Computed values

| Crystal | System | Method | Remark | Energy of dissociation at 0 K [eV] |
|---|---|---|---|---|
| gas-phase dissociation MgCpBr⁺ → MgCp⁺ + Br | - | ωB97M-V//ωB97X-D3(BJ) | not checked against measurements | 1.96 |
| gas-phase dissociation CuCp(C2Me2)⁺ → CuCp + MeC≡CMe⁺ | C2Me2: 2-butyne | ωB97M-V//ωB97X-D3(BJ) | not checked against measurements | 3.89 |